## Nb_5 on one layer of hexagonal BN (h-BN), minimum-energy surface-parallel geometry
r2SCAN+rVV10 results
smallest Nb-Nb separation within the cluster: 2.29 Å
shortest distance to a surface N atom: 2.21 Å
sum of the Bader charges of the cluster atoms: 1.45 e
Hirshfeld-partitioned net spin moment on the supported cluster: 1.0 Bohr magnetons
adhesion energy relative to the free cluster frozen in its supported geometry (positive = bound): 3.87 eV

## 5-atom niobium nucleus on the clean TiN(100) surface, most stable structure that is 3D or stands on the surface
r2SCAN+rVV10 results
smallest Nb-Nb separation within the cluster: 2.59 Å
shortest distance to a surface N atom: 2.04 Å
sum of the Bader charges of the cluster atoms: 0.86 e
Hirshfeld-partitioned net spin moment on the supported cluster: 1.8 Bohr magnetons
adhesion energy relative to the free cluster frozen in its supported geometry (positive = bound): 10.19 eV

## Nb6/Cu(111), most stable structure that is 3D or stands on the surface
r2SCAN+rVV10 results
smallest Nb-Nb separation within the cluster: 2.39 Å
shortest distance to a surface Cu atom: 2.54 Å
sum of the Bader charges of the cluster atoms: 1.95 e
Hirshfeld-partitioned net spin moment on the supported cluster: 0.0 Bohr magnetons
adhesion energy relative to the free cluster frozen in its supported geometry (positive = bound): 13.18 eV